anatase (TiO₂), Cr_{Ti} center, charge -1, spin 3/2, about D2d symmetry, nucleus: Ti with 6 O at 1.90 to 2.01 Å, 3.01 Å from the atom with the most spin, mean of 4 alike
functional: PBEsol on HSE06 geometries
remark: hardly checked against measurements for such a metal
isotropic ⁴⁷Ti hyperfine coupling a: -1.18 MHz
axial ⁴⁷Ti hyperfine coupling b (A∥ = a + 2b): -0.16 MHz